With PBE, we obtain for the (010) facet of FeB-type TiSi [Pnma] (5.5 Å film) a density of states N(E) averaged over approximately EF ± 0.2 eV of 0.606 states/eV per atom.
With PBE+D3(BJ), we obtain for ordered Sn0.5Ge0.5Se2 [P2/m] (remark: doubtful) a density of states N(E) averaged over approximately EF ± 0.2 eV of 0.134 states/eV per atom.
Calculations on the (100) facet of TiGeSb [P4/nmm] (3.7 Å film) with PBE yield a density of states N(E) averaged over approximately EF ± 0.2 eV of 0.854 states/eV per atom.
With PBE, we obtain for the (10-10) facet of NiFe [R-3m] (5.7 Å film) a density of states N(E) averaged over approximately EF ± 0.2 eV of 1.130 states/eV per atom, a spin polarization near the Fermi level of -71.71 % and a largest on-site spin moment of 2.855 μB.
Calculations on the (110) facet of pyrite IrO2 (8.6 Å film) with r2SCAN+D3(BJ)-ATM yield a density of states N(E) averaged over approximately EF ± 0.2 eV of 0.645 states/eV per atom.
Calculations on the (001) facet of RuCoAl [Cmcm] (6.4 Å film) with PBEsol yield a density of states N(E) averaged over approximately EF ± 0.2 eV of 1.270 states/eV per atom, a spin polarization near the Fermi level of -26.26 % and a largest on-site spin moment of 1.620 μB.
Calculations on the (100) facet of TiPtSiGe [Pmn21] (5.5 Å film) with LDA yield a density of states N(E) averaged over approximately EF ± 0.2 eV of 0.845 states/eV per atom.
With PBE, we obtain for ordered Zr0.5Ti0.5Si [Pmc21] a density of states N(E) averaged over approximately EF ± 0.2 eV of 0.312 states/eV per atom.
Calculations on the (100) surface of Ti2GeSi3 [C2] (4.2 Å film) with PBE yield a density of states N(E) averaged over approximately EF ± 0.2 eV of 0.649 states/eV per atom.
Calculations on the (10-10) facet of Pd2In3 [P-3m1] (8.0 Å film) with PBE yield a density of states N(E) averaged over approximately EF ± 0.2 eV of 0.405 states/eV per atom.
Calculations on the (001) facet of Fe2CoPt [Cmcm] (8.1 Å film) with WC yield a density of states N(E) averaged over approximately EF ± 0.2 eV of 0.761 states/eV per atom, a spin polarization near the Fermi level of -55.33 % and a largest on-site spin moment of 3.118 μB.
With PBEsol, we obtain for a (001) thin film of MgAg2 (about 10 Å thick ({0001} on the underlying hexagonal axes), with Hg for the outermost Ag) (remark: doubtful: the cells may differ in a second way, such as a distortion that only some of them made, so their differences needn't come from the stated change) a density of states N(E) averaged over approximately EF ± 0.2 eV of 0.341 states/eV per atom.
With LDA, we obtain for RbC8 [P6/mmm] (remark: doubtful) a density of states N(E) averaged over approximately EF ± 0.2 eV of 0.234 states/eV per atom.
Calculations on the (10-11) facet of Ba2P [R-3m] (3.9 Å film) with PBEsol yield a density of states N(E) averaged over approximately EF ± 0.2 eV of 0.773 states/eV per atom.
Calculations on the (001) facet of wilkmanite (Ni3Se4) (15.8 Å film) with PBE yield a density of states N(E) averaged over approximately EF ± 0.2 eV of 0.619 states/eV per atom.
With PBEsol, we obtain for the (11-20) surface of CoNiSi4 [R-3m] (5.7 Å film) a density of states N(E) averaged over approximately EF ± 0.2 eV of 0.576 states/eV per atom.